r2SCAN gives Y5AuGa4 in No. 123 an average Bader volume per Y atom of 16.9 Å³, an average Bader volume per Au atom of 30.6 Å³ and an average Bader volume per Ga atom of 28.2 Å³.

r2SCAN gives TiV5 in No. 2 an average Bader volume per Ti atom of 11.4 Å³ and an average Bader volume per V atom of 14.5 Å³.

r2SCAN predicts that Np3P4 in No. 220 has an average Bader volume per Np atom of 19.1 Å³ and an average Bader volume per P atom of 21.5 Å³.

r2SCAN predicts that V2Pd8As in Immm has an average Bader volume per V atom of 10.3 Å³, an average Bader volume per Pd atom of 16.7 Å³ and an average Bader volume per As atom of 13.5 Å³.

r2SCAN gives Ta4Nb5Ru in No. 123 an average Bader volume per Ta atom of 18.4 Å³, an average Bader volume per Nb atom of 16.4 Å³ and an average Bader volume per Ru atom of 19.7 Å³.

r²SCAN+rVV10 predicts that C24H22Cl6N6O4Zn in No. 5 has an average Bader volume per Zn atom of 12.4 Å³, an average Bader volume per C atom of 9.1 Å³, an average Bader volume per O atom of 13.2 Å³, an average Bader volume per N atom of 13.3 Å³, an average Bader volume per H atom of 6.1 Å³ and an average Bader volume per Cl atom of 30.5 Å³.

r2SCAN gives Pt3Ga4 in C2/m an average Bader volume per Pt atom of 22.0 Å³ and an average Bader volume per Ga atom of 14.9 Å³.

r2SCAN gives TiCrGe in No. 139 an average Bader volume per Ti atom of 11.3 Å³, an average Bader volume per Cr atom of 12.7 Å³ and an average Bader volume per Ge atom of 21.7 Å³.

r2SCAN predicts that AmTeO5 in No. 2 has an average Bader volume per Am atom of 15.7 Å³, an average Bader volume per Te atom of 8.5 Å³ and an average Bader volume per O atom of 14.4 Å³.

r2SCAN gives Ca8Au2Al in C2/m an average Bader volume per Ca atom of 19.5 Å³, an average Bader volume per Au atom of 62.1 Å³ and an average Bader volume per Al atom of 71.2 Å³.

r2SCAN predicts that Zr5Bi in No. 189 has an average Bader volume per Zr atom of 22.0 Å³ and an average Bader volume per Bi atom of 30.6 Å³.

r2SCAN predicts that Hf2Fe2Ir2GaAl in No. 115 has an average Bader volume per Hf atom of 11.8 Å³, an average Bader volume per Fe atom of 13.7 Å³, an average Bader volume per Ir atom of 23.5 Å³, an average Bader volume per Ga atom of 12.2 Å³ and an average Bader volume per Al atom of 6.0 Å³.

r2SCAN gives TaSb3O8 in Pc an average Bader volume per Ta atom of 9.0 Å³, an average Bader volume per Sb atom of 15.1 Å³ and an average Bader volume per O atom of 13.2 Å³.

r2SCAN gives PdCuAg2 in No. 123 an average Bader volume per Pd atom of 16.9 Å³, an average Bader volume per Cu atom of 12.5 Å³ and an average Bader volume per Ag atom of 15.8 Å³.

r2SCAN gives K2Ru(NO)(NO2)2Cl3 in No. 11 an average Bader volume per K atom of 21.1 Å³, an average Bader volume per Ru atom of 12.2 Å³, an average Bader volume per N atom of 8.7 Å³, an average Bader volume per Cl atom of 32.7 Å³ and an average Bader volume per O atom of 16.2 Å³.

r2SCAN predicts that Ta3V2W in No. 65 has an average Bader volume per Ta atom of 17.6 Å³, an average Bader volume per V atom of 12.7 Å³ and an average Bader volume per W atom of 20.0 Å³.